First-principles data

## Bi₅SbS₄Te₅ (#8), isolated sheet, N = 2 layers
SG4 results
ionization potential (IP): 5.49 eV

## (1 1 0)-oriented Ir₅W₄Ta surface (#123), 3.9 Å thick film
v2-sregTM results
density of states N(E) averaged over approximately EF ± 0.2 eV: 0.926 states/eV per atom

## Cr₃Si (#223), iron substituting for silicon (Fe_Si), 1 out of 8
r2SCAN+rVV10 results
substitution energy: 2.13 eV

## Sn₄SO₂Se₃Te₂ (#6)
MACE-MPA-0 (machine-learned potential) results
remark: doubtful: it includes the strain energy of another functional's geometry
heat of formation: -0.50 eV/atom

## CoFeMn₂N₄ (#82), zinc substituting for manganese (Zn_Mn) (site 1 of 2), 1 out of 8
GAM results
density of states N(E) averaged over approximately EF ± 0.4 eV: 0.713 states/eV per atom

## Pt₇PdW₂Mo₂ (#25)
DFT-r2SCAN results
heat of formation: -0.34 eV/atom

## (112̄0)-oriented Ni₄MgP₂ surface (#166), 9.4 Å thick film
SOGGA results
density of states N(E) averaged over approximately EF ± 0.2 eV: 0.671 states/eV per atom

## (1 0 0)-oriented Sn₃Pt₇ surface (#12), 15.2 Å thick film
rMS-RPBEl results
workfunction: 4.30 eV

## (0 0 1)-oriented Zn₂YGe₂ surface (#63), 4.0 Å thick film
mBEEF results
remark: doubtful
density of states N(E) averaged over approximately EF ± 0.2 eV: 0.336 states/eV per atom

## double perovskite WNiCa₂O₆, sulfur substituting for oxygen (S_O) (site 3 of 3), 1 out of 24
DFT-r2SCAN results
net magnetic moment of the simulation cell (spin only): 8 μB
largest local magnetic moment (spin contribution): 1.693 μB

## Ga3Al3PSb5 (Pmm2), neutral Al-on-Ga antisite (site 2 of 3), 24-atom cell, from the pure elements
WC results
remark: doubtful: it includes the strain energy of another functional's geometry
E_f: -0.21 eV

## Be2Zn3SSe4 (Imm2)
DFT-r2SCAN results
heat of formation: -0.90 eV/atom